Simulation summary

| Crystal | Space group | Case | Functional | Remark | Result | measured |
|---|---|---|---|---|---|---|
| LaFe4Sb12 | Im-3 | - | DFT-r2SCAN | - | shear modulus 63 GPa; Young's modulus 147 GPa | shear modulus = 57 GPa (skutterudite, 298 K, 99% dense), Young's modulus = 141 GPa (skutterudite, 298 K, 99% dense) |
| CoTiO4 (cobalt titanium oxide) | I41md | - | r2SCAN+U | - | magnetic moment 0.17 μB/atom | - |
| Rb4WS5 (rubidium tungsten sulfide) | P21 | - | DFT-HSE06 | - | calculated band gap 1.42 eV | - |
| Sr2LaCoO5 | P21/m | - | r2SCAN+U | - | volume 14.1 Å³/atom | - |
| Mn2VTe5 (manganese vanadium telluride) | C2/m | - | r2SCAN+rVV10 | - | magnetic moment 1.14 μB/atom | - |
| AlCrO3(PO4) | P21/c | ISPIN = 1 | r2SCAN+rVV10 | - | volume 13.2 Å³/atom | - |
| Sc-Re compound Sc2Re | R-3m | - | DFT-r2SCAN | - | density 7.49 g/cm³; energy above competing phases 74 meV/atom; cohesive energy 5.32 eV/atom; states at Fermi level 1.03 per eV per atom | - |
| PtVSbS6 | P-1 | - | r2SCAN+rVV10 | - | formation energy -0.55 eV/atom | - |
| S | P3121 | - | r2SCAN+rVV10 | - | density 2.15 g/cm³; cohesive energy 3.03 eV/atom | S (Fddd): cohesive energy = 279 kJ/mol (atomisation enthalpy); S (S8 molecular solid, Fddd): density = 2.07 g/cm³ (298 K) |
| Sr3Lu2Fe2Nb2As2N6S | Immm | - | DFT-r2SCAN | - | density 6.12 g/cm³; energy above competing phases 64 meV/atom; cohesive energy 5.42 eV/atom; states at Fermi level 0.09 per eV per atom | - |
| MnFeSn | Cmcm | - | DFT-r2SCAN | - | formation energy 0.10 eV/atom | - |
| CuGaCrO4 | C2/c | - | r2SCAN+U | - | volume 10.2 Å³/atom | - |
| Cu2Mn2WTe6 | P-421m | - | r2SCAN+rVV10 | - | formation energy -0.23 eV/atom | - |
| SnGe | P21/m | - | DFT-r2SCAN | - | shear modulus 35 GPa; Young's modulus 85 GPa | - |
| CrSI | Pmmn | - | r2SCAN+rVV10 | the magnetic order is undecided | magnetic moment 1.00 μB/atom | - |
| Sr4Ca2PbSnO2 | Cmmm | - | r2SCAN with spin-orbit coupling | - | inversion energy by r2SCAN (negative if inverted) -0.55 eV | - |